DFT results

Crystal & Case & Method & Remark & E − E$_{polar}$ [meV per 4-atom cell] \\
\hline
monolayer SnSiSeTe in the SnS structure (Si, Se above, Sn, Te below) & with the ferroelectric distortion removed, ferroelectric-phase lattice kept & r²SCAN+rVV10 & not checked against measurements; the gap closes away from the polar form, so it's sensitive to the k-mesh & 876.47 \\
ML SnTe (structure type: SnS) & at +4% biaxial strain, in a form that is relaxed from a start with the two planes slid opposite ways, and the metals close together between the chalcogens, on the polar form's lattice & LDA & not checked against measurements; the gap closes, so it's sensitive to the k-mesh & 249.70 \\